ZnCrRhO4 (P4_122) by r2SCAN+U => density 6.33 g cm⁻³, ΔE vs. competing phases -5 meV atom⁻¹
La4Os6O19 (I23) by r2SCAN meta-GGA => shear modulus 66 GPa, Young's modulus 171 GPa
TiVB4 (P6/mmm) by r2SCAN meta-GGA => ρph(300 K) along the most conductive axis 10.25 micro-ohm cm, ratio of the resistivity along the least conductive direction to that along the most conductive 1.38, phonon-limited resistivity at 77 K from the Ziman formula (r2SCAN) 0.41 micro-ohm cm, r2SCAN relative temperature coefficient of the electron-phonon resistivity, d(ln ρ)/dT, at 300 K 0.507 % per K, τ_Drude (300 K, r2SCAN) 20.4 fs, unscreened plasma frequency ωp from the r²SCAN functional 4.61 eV
Ca3InTe4(110) (Pm-3m) by r2SCAN meta-GGA => work function φ 3.8 eV
SrIn2AsP (Pnma) by G0W0 with spin-orbit coupling => calculated band gap Eg 0.7 eV
Cu2Sc2Ge4O13 (P2_1/m) by Boltzmann equation in r2SCAN+U => relative contribution of phonon coherences to the lattice thermal conductivity at 300 K (BTE, r2SCAN+U) 18.94 %, mean relative phonon linewidth at 300 K (BTE, r2SCAN+U) 2.29 %
Cs2Cd5SnSe8 (P-42m) by r2SCAN+rVV10 => V/N 31 Å³/atom
RbSn2P2(01-15) (R-3m) by r2SCAN meta-GGA => surface energy σ 0.4 J/m2